Calculated properties

- H interstitial in amorphous In-Nb-O (In:Nb = 5:1), mean over sites: HSE06 hybrid DFT (remark: a learned potential made the glass; not checked against measurements; some of its traps are shallow in r2SCAN, and may ionise in a larger cell) energy as a hydroxyl beside two trapped electrons less that as a hydride (charge -1) -0.63 eV
- interstitial H in amorphous Ga-Zn oxide (Ga:Zn = 1:5), mean over sites: r2SCAN meta-GGA (remark: a learned potential made the glass; not checked against measurements; some of its traps are shallow in r2SCAN, and may ionise in a larger cell) energy as a hydroxyl beside two trapped electrons less that as a hydride (charge -1) -0.03 eV